DFT results

According to DD-r2SCAN, the Al–N complex (AlGa–NO) in ZnGaInO4 (space group P2/m) (cations ordered, energetically most favourable configuration at each charge) (remark: the supercell may bias an open shell's anisotropy; not checked against measurements) has a rate of change of the formation energy with equibiaxial tensile strain in (001), charge +2, Fermi level at the top of the valence band of 115 meV/% and a dE_f/dε (uniaxial stress ∥ [100], tensile ε > 0, q = +2, E_F = E_VBM) of -30 meV/%.
At the ωB97X-D3(BJ) level, gaseous SiEt(NMe2)2⁺ (singlet, cation of: bis(dimethylamido)(ethyl)silicon) shows a center–ligand internuclear distance R(Si–C) of 1.841 angstrom, a center–ligand internuclear distance R(Si–N) of 1.657 angstrom, a smallest C–Si–N bond angle of 119 deg, a maximum C-Si-N angle of 121 deg and a N–Si–N valence angle of 120 deg.
At the harmonic transition-state theory on r2SCAN+rVV10//rev-vdW-DF2 level, Ta(NH3)Cl* dissociation into TaCl* + NH3* on the nitrogen-terminated (10-11) surface of ε-TaN (remark: the same calculation in rev-vdW-DF2 missed its lab check on barriers) shows a log10 of the forward rate coefficient in s⁻¹ at 200 °C of 6.7, a log10 of the forward rate coefficient in s⁻¹ at 300 °C of 7.7, a log10 of the forward rate coefficient in s⁻¹ at 400 °C of 8.4 and a log10 of the reverse rate constant in s⁻¹ at 300 °C, per site at unit coverages of 4.2.
At the r2SCAN+rVV10//rev-vdW-DF2 level, Al(CH3CH(CH2)CH3)2(CH3CH(CH3)O) adsorbed on Al-terminated Al3Ti(110) (remark: the same calculation in rev-vdW-DF2 missed its lab check; some starts fell apart, so it may be short-lived) shows an energy of adsorption (negative = exothermic) of -2.08 eV and a ΔE_form (ref. Al(s), CH4(g), H2O(g), H2(g)) of 5.28 eV.